Calculated properties

PBEsol, harmonic run on orthorhombic SmRuGe (No. 62) finished: mean force constant of Ge (PBEsol) = 146 N/m
PBEsol, harmonic run on tetragonal Sm₂InGe₂ (No. 127) finished: mean force constant of Ge (PBEsol) = 105 N/m